TASK gives an As vacancy near the interface of Al2O3 on cation-terminated In0.5Ga0.5As(001) (4.9 Å into the In0.5Ga0.5As from interface 1, the upper cation-terminated (001) face of In0.5Ga0.5As against Al2O3, at a site bonded to 2 Ga + 2 In) (remark: one site in one model; shallow levels aren't counted; includes a wider rearrangement of the stack) an equilibrium charge state with EF = E_VBM of In0.5Ga0.5As of 1 e and a charge state with the lowest formation energy for EF at the CBM of In0.5Ga0.5As of -1 e.